Ca2RhIr3Si4 [P-4m2]
functional: r2SCAN
CIE 1976 lightness: 79
a* value: 0.00
b* (CIELAB color): 7
C*: 7

Y2Pt5Cu2Zn [P4/mbm]
functional: r2SCAN
CIE 1976 lightness: 82
a* value: -2
b* (CIELAB color): 4
C*: 4

Sc2Ni6Al [P-3m1]
functional: r2SCAN
CIE 1976 lightness: 82
a* value: 1
b* (CIELAB color): 2
C*: 2

Ba2Sr3InGa5 [P-6m2]
functional: r2SCAN
CIE 1976 lightness: 76
a* value: -3
b* (CIELAB color): 3
C*: 4

Y2ScCu2 [No. 127]
functional: r2SCAN
CIE 1976 lightness: 78
a* value: 2
b* (CIELAB color): 23
C*: 23

CoNiGa2 [No. 63]
functional: r2SCAN
CIE 1976 lightness: 71
a* value: -2
b* (CIELAB color): -1
C*: 2

CeNi2Al5 [No. 71]
functional: r2SCAN
CIE 1976 lightness: 78
a* value: 0.00
b* (CIELAB color): 1
C*: 1

Sc5NS4 [No. 139]
functional: r2SCAN
CIE 1976 lightness: 75
a* value: 4
b* (CIELAB color): 60
C*: 60

SrNi4Sb2 [R-3m]
functional: r2SCAN
CIE 1976 lightness: 74
a* value: 4
b* (CIELAB color): 8
C*: 9

Ca2BiO4 [Pbam]
functional: r2SCAN
CIE 1976 lightness: 47
a* value: -3
b* (CIELAB color): -8
C*: 9

Ni2PdSe6 [No. 12]
functional: r2SCAN+rVV10
CIE 1976 lightness: 85
a* value: -3
b* (CIELAB color): 2
C*: 3

BaAuIn2Ga [No. 107]
functional: r2SCAN
CIE 1976 lightness: 80
a* value: 3
b* (CIELAB color): 2
C*: 3

YRhGe2 [No. 166]
functional: r2SCAN
CIE 1976 lightness: 70
a* value: 8
b* (CIELAB color): 1
C*: 8

Sc2PtSb [No. 38]
functional: r2SCAN
CIE 1976 lightness: 77
a* value: -5
b* (CIELAB color): 5
C*: 7

Ba2PdP2 [No. 12]
functional: r2SCAN+rVV10
CIE 1976 lightness: 62
a* value: 4
b* (CIELAB color): -3
C*: 5

Sc2AuAl [No. 123]
functional: r2SCAN
CIE 1976 lightness: 78
a* value: 2
b* (CIELAB color): 6
C*: 7

Mg4Ru5P2 [No. 55]
functional: r2SCAN
CIE 1976 lightness: 73
a* value: -1
b* (CIELAB color): 3
C*: 3

Ca6LaTe8 [No. 225]
functional: r2SCAN+rVV10
CIE 1976 lightness: 52
a* value: 0.00
b* (CIELAB color): -12
C*: 12

Y4PTe3 [Cmmm]
functional: r2SCAN+rVV10
CIE 1976 lightness: 56
a* value: 0.00
b* (CIELAB color): 0.00
C*: 0.00

Y6Ge2PSe3 [No. 12]
functional: r2SCAN
CIE 1976 lightness: 64
a* value: 2
b* (CIELAB color): 3
C*: 3

SrRhO3 [No. 63]
functional: r2SCAN
CIE 1976 lightness: 60
a* value: 1
b* (CIELAB color): -2
C*: 2

SrNi4Si6 [I-42m]
functional: r2SCAN
CIE 1976 lightness: 78
a* value: -4
b* (CIELAB color): -3
C*: 5

Ag5Ga [No. 12]
functional: r2SCAN
CIE 1976 lightness: 91
a* value: 1
b* (CIELAB color): 3
C*: 4

GaAl2 [No. 62]
functional: r2SCAN
CIE 1976 lightness: 96
a* value: 0.00
b* (CIELAB color): -1
C*: 1